Computed values

Calculations on LaBiRuAlO6 (R3) (at 12 GPa) with r2SCAN meta-GGA (remark: doubtful: two programs disagree under PBEsol) yield a d_min(Bi–first shell) of 2.367 Å and a maximum distance from Bi to its first-shell neighbors of 2.374 Å.